Within RPBE//r2SCAN+rVV10, the reaction N(surface) + 3 HF(g) → 3 F(surface) + NH3(g) on F/NH-terminated β-Si3N4(0001) surface (6.0 F and 6.0 NH per nm²) after replacement of 2.0 N atoms per nm² with 3 F each (lateral cell area of 1.50 nm²) (remark: not checked against measurements; a rebuilt layer, which a real surface needn't reach) is found to have a mean energy change of the reaction on going from 1.3 nm⁻² to this coverage of -2.09 eV.

a short-circuited Nb(110)/Hf0.5Zr0.5O2(001)/Nb(110) capacitor with a polar Pca2_1 film (8 cation planes thick, ordered alloy, bcc Nb strained to fit the film, abrupt single-domain model, polarization counted from cubic fluorite, polarized from bottom to top, with one O moved from the film's outermost layer into the electrode at the bottom interface, one per 79 Å², neutral cell) was studied in r2SCAN+rVV10 (remark: not checked against measurements), where its number of electrons accepted from the defect by the atoms of the bottom electrode itself, from Bader charge analysis equals -0.55, its number of electrons donated by the defect to the top electrode's own atoms (Bader analysis) equals -0.05, its QTAIM charge of the moved O equals -1.39 e and its d_pen of the moved O past the electrode's first metal plane equals 1.02 Å.

Within rev-vdW-DF2, the reaction Al(N(CH3)2)Cl* → AlCl* + N(CH3)2* on Al/Cu-terminated θ-CuAl2(101) (remark: this method puts whole depositions too far uphill) is found to have a reaction energy with each species adsorbed separately of 0.24 eV.

gaseous InMe(NH3) (name: ammine(methyl)indium) was studied in binary-encounter-Bethe (BEB) theory on G0W0 levels//ωB97X-D3(BJ) (remark: this method missed its lab check), where its peak electron-impact TICS equals 12.2 Å².

the reaction TiCpCl3* + H* → TiCl3* + CpH* on Si/Ti-terminated C54-TiSi2(131) (axes a < b < c) was studied in harmonic transition-state theory on rev-vdW-DF2 (remark: this method missed its lab check on barriers; the saddle is only one stage's, and another may be higher; DFT didn't follow the whole path), where its log10 of the forward rate constant in site⁻¹ s⁻¹ at 200 °C and unit coverages equals -3.1, its log10 of the forward rate constant in site⁻¹ s⁻¹ at 300 °C and unit coverages equals -0.4, its log10 of the forward rate constant in site⁻¹ s⁻¹ at 400 °C and unit coverages equals 1.5 and its log10(k_rev/s⁻¹) at 300 °C, per site at unit coverages equals -6.1.

Within PBEsol on rescaled r2SCAN geometries, the P_i defect in hexagonal tantalum nitride (TaN) (P-6m2, #187) (most stable site: P substituting for N with the N atom pushed out, P with 1 N and 6 Ta neighbours, N atoms relaxed off their lattice sites, PH3 as P source, H2 released) (remark: not checked against measurements; the small cell strains the interstitial, raising its energy) is found to have an energy of solution ΔE_sol (ZPE not included) of 7.11 eV and a dissolution energy with r2SCAN zero-point correction of 6.97 eV.

a silicon dangling bond back-bonded to three O atoms with an F atom added, near the interface of SiO2 on silicon(001) (model 2) (within non-crystalline SiO2, 2.6 Å from interface no. 1) was studied in HSE06 (remark: one site in one model; the site was built around H, so may be tight; a lower structure may be missing; not checked against measurements), where its energy change on passivation, with atoms exchanged with F2 molecules and the Fermi level at the centre of the silicon band gap (negative if energy is released) equals -6.19 eV and its ΔE_pass (from HF, 1/2 H2 released, EF at Si midgap, negative if exothermic) equals -3.29 eV.

an extra H atom in amorphous Ru70Ta30 (mean over cells, most stable site half filled in equilibrium with ideal H2 gas) was studied in r2SCAN (remark: this method missed its lab check on diffusion barriers; a learned potential made the glass), where its log10 of the gas pressure in bar at 25 °C equals -0.9, its log10 of the gas pressure in bar at 100 °C equals 0.6 and its log10 of the gas pressure in bar at 400 °C equals 3.2.

a bilayer of WSiGeN4 (N-Si-N-W-N-Ge-N from the bottom) midway between AbBcBbA BaAcAaB and AbBcBbA CbBaBbC stacking (sites lettered from the bottom, anions in capitals) was studied in rev-vdW-DF2 (remark: not checked against measurements), where its E_rel (reference: AbBcBbA BaAcAaB stacking) equals 33.62 meV per unit cell, its vdW gap d_vdW (atomic plane to atomic plane) equals 3.038 Å and its electrostatic potential difference (vacuum above minus vacuum below) equals -1012.9 mV.

A Vac_O-Ga_Mg pair in rock-salt MgO (charge -1, atom: O with 5 Mg at 1.96 to 2.09 Å and 1 Ga at 2.49 Å, 2.5 Å from the defect) was studied in r2SCAN ΔSCF (remark: such values missed their lab check), where its initial-state contribution to the O 1s core-level shift relative to the perfect crystal equals -0.94 eV.

An O_i-H_i pair in zinc-blende SiGe (chemically ordered alloy, total spin moment of 1 μ_B in the 0 charge state and 0 μ_B in the -1 charge state) was studied in HISS (remark: one charge is never the lowest (negative U)), where its ΔQ (0/-1) equals 3.89 amu^½ Å and its largest atomic displacement between the 0 and -1 charge states equals 0.37 Å.

the reaction Hf(N(CH3)2)3Cp(NH)* + H* → Hf(N(CH3)2)2Cp(NH)* + HN(CH3)2* on Hf/N-terminated HfN(100) was studied in r2SCAN+rVV10//rev-vdW-DF2 (remark: this method puts whole depositions too far uphill), where its reaction energy with each species adsorbed separately equals 0.35 eV.

the aqueous-phase Si–O bond cleavage of Si(NH2)(OH)2–OSiH3 (silicon oxynitride cluster) by HF2⁻ in the presence of NH4⁺ (1 M pre-complexed etchant, +3 explicit H2O, associative route) was studied in PBE0-D3(BJ)/SMD//B3LYP-D4 (remark: this method missed its lab check), where its Gibbs free energy of the reactant complex relative to the separated reactants at 25 °C equals -2.7 kJ/mol, its relative Gibbs energy of TS1 (Si-F formation, 25 °C, separated reactants taken as zero) equals 19.4 kJ/mol, its Gibbs free energy of the first intermediate (adduct) relative to the separated reactants at 25 °C equals -30.6 kJ/mol, its Gibbs energy at 25 °C of the second transition state, where the silicon–fluorine bond forms, referenced to infinitely separated reactants equals 22.8 kJ/mol, its G(INT2, adduct) − G(separated reactants) at 25 °C equals -17.1 kJ/mol and its G_rel of the 3rd TS (Si-O bond-breaking step, T = 25 °C, zero at isolated reactants) equals 32.8 kJ/mol.

Within rev-vdW-DF2, the reaction Ir(C2H4)2(acac)* → Ir(CH3C(O)CC(CH3)O)(C2H4)2* + H* on Ir(111) precovered with 11.2 Al per nm² (1.61 nm² cell, acac: acetylacetonate) (remark: this method missed its lab check on clean surfaces' barriers; the barrier may be too high, as the path starts above the reactants' lowest state; the surface itself rearranges; the search may have missed a lower arrangement of the layer) is found to have a transition-state energy relative to the gas-phase reactant of -1.79 eV.

Within HSE06 ΔSCF on r2SCAN+rVV10 geometries, an I atom (bonded to 2 Hf of the surface) of reacted TiI4 (split into I3Ti (on Hf and O) and I (on Hf)) on pristine (-111) facet of m-HfO2 (θ = 0.76 nm⁻²) (remark: not checked against measurements; other products may be lower) is found to have a core-level I 3d5/2 binding-energy shift (relative to I bonded to Ti in gaseous titanium tetraiodide) of -2.13 eV.

Within r2SCAN, a Ga atom (bonded to 4 O; 3.76 Å from the defect) at interstitial H (charge -1; as a hydroxyl; nearest metals Zn at 2.5 Å, Ga at 2.6 Å, Ga at 2.6 Å, Zn at 2.7 Å and Zn at 2.9 Å) in amorphous gallium-zinc oxide (1:1 Ga:Zn) (remark: not checked against measurements; a learned potential made the glass; metals trap two of the electrons; without the cell's charged background, about 0.2 eV higher per unit of positive charge; with the core hole its sign may differ) is found to have an initial-state Ga 1s core-level binding energy shift relative to the Ga average in the defect-free film of -0.24 eV and an initial-state contribution to the Ga 1s binding energy shift, referenced to the same atom with no defect present of 0.04 eV.

An ordered monolayer of the sulfonic acid C6H6O3S (R-SO3H → RSO3* + ½ H2, R = phenyl) on clean molybdenum (110) surface (1-molecule cell, 3.58 molecules/nm²) was studied in optB88-vdW on rev-vdW-DF2 geometries (remark: not checked against measurements; noisy by about 0.05 eV), where its work function of the bare surface equals 4.84 eV.

Within ωB97X-D3(BJ), gaseous TaH2(CH3O)3 is found to have a net dipole moment of 1.47 D.

one bromine atom on free-standing monolayer hexagonal BN with a four-atom pore made by removing one B and its three neighbours was studied in transition-state theory on HSE06-D3(BJ) on r2SCAN+rVV10 geometries (remark: not checked against measurements; bonds of the sheet break open; rough, by a factor of ten or more; no tunnelling), where its log10 of the rate constant in s⁻¹ for crossing the barrier through the sheet from the landing site at 25 °C equals -11.1 and its log10 of the rate constant in s⁻¹ for crossing the barrier through the sheet from the landing site at 400 °C equals 1.6.

The Cl_C defect in beta-SiC (total spin moment of 1 μB in the +2 charge state and 0 μB in the +1 charge state) was studied in DD-r2SCAN (remark: such values missed their lab check), where its Franck–Condon energy EFC in final charge state +2, from the ground-state geometry of initial charge state +1 equals 0.13 eV, its SHR in charge state +2, from the geometry of charge state +1 equals 1.3, its effective phonon energy at charge +2, +2/+1 configuration coordinate equals 69 meV, its Franck–Condon energy EFC in final charge state +1, from the ground-state geometry of initial charge state +2 equals 0.12 eV, its SHR in charge state +1, from the geometry of charge state +2 equals 1.3 and its effective phonon energy at charge +1, +2/+1 configuration coordinate equals 67 meV.

Vacancy-assisted Fe migration in tetragonal titanium tantalum nitride (TiTaN2) (I4_1/amd, #141) (ordered alloy, substitutional on the N site, paired with a N vacancy) was studied in PBEsol on r2SCAN geometries (remark: not checked against measurements), where its solute–vacancy binding energy (positive = attractive) equals 0.50 eV.

The recoil ejection of Mo from the surface of monolayer of MoS2, then modified (S replaced by O: 8.6 per nm²) (kick along the outward normal to the Mo atom, which has 3 Mo-S and 3 Mo-O bonds to the surface and lies 1.63 Å below the highest atom, 1.40 nm² cell at 0 K) was studied in r2SCAN molecular dynamics (remark: not checked against measurements; it probably has to squeeze past another atom; from the kinematics of one elastic head-on hit from behind, so not a sputtering threshold), where its lowest helium ion kinetic energy that can impart the threshold recoil equals 101 eV, its lowest neon ion kinetic energy that can impart the threshold recoil equals 27.1 eV, its lowest argon ion kinetic energy that can impart the threshold recoil equals 18.7 eV, its lowest krypton ion kinetic energy that can impart the threshold recoil equals 15.6 eV, its lowest xenon ion kinetic energy that can impart the threshold recoil equals 15.9 eV and its electron energy Ee required to produce the threshold recoil in a head-on elastic collision equals 467 keV.

Within r2SCAN on HSE06 geometries, the Mo_i defect in wurtzite GaN (charge +1, spin 1/2, about C3v symmetry, nucleus: Mo with 6 N at 2.25 to 2.36 Å and 6 Ga at 2.30 to 2.69 Å, part of the defect and with the most spin) is found to have a spin density integrated over the atom's Voronoi cell of 0.774 electrons.

a freestanding (001)-oriented antipolar Pbca Hf0.5Zr0.5O2 thin film with a thickness of 6 cation layers (indexed on a 10.0 × 5.2 × 5.1 Å cell, Hf and Zr in alternate planes, bare, doped with 1 La for Hf and 1 interstitial H per 53 Å² cell, dopants in the middle layers) was studied in r2SCAN+rVV10 (remark: not checked against measurements; includes a rearrangement of a face), where its dopant solution energy (H2O and hexagonal La2O3 consumed, monoclinic HfO2 formed) equals 0.405 eV per La and its unsigned change in vacuum-level step relative to the undoped film equals 0.18 eV.